Computed values

EuRu4Sb12 [Im-3] / DFT (r2SCAN) / magnetization M 0.4 μB per atom; vs experimental value: saturation moment per atom = 0.365 μB (filled skutterudite, polycrystal, 2.1 K, saturated above 1 T)
tetragonal MnGeP2 [I-42d, #122] / DFT (PBE) / average volume per atom 20 Å³/atom
orthorhombic K2CuNbS4 [Fddd, #70] / r2SCAN-L / ΔEf -1.2 eV per atom
orthorhombic InVO4 / optB88-vdW / K0 80 GPa; vs experimental value: bulk modulus = 69 GPa (CrVO4-type)